First-principles data

We ran r²SCAN on Ti3Fe4Si (space group Im-3m) and found that its net spin moment is 0.00 μB/atom.
When SiC (phase not stated) is measured, the formation enthalpy is -65.3 kJ/mol (298 K). When carborundum (space group P-3m1) is calculated with r²SCAN, the E_f is -0.22 eV/atom.
We ran HSE on Nd2PdO4 (space group I4/mmm) (remark: 4f levels left out) and found that its theoretical direct band gap is 1.40 eV.
We ran r²SCAN on the Hf4N5 (0001) surface (space group R-3m) (remark: on (0001), O next to Hf, H to Hf and N) and found that its r2SCAN E_act for H2O_ads dissociation is 0.37 eV and its transition-state energy ETS for dissociative adsorption of H2O (r²SCAN) is -0.17 eV.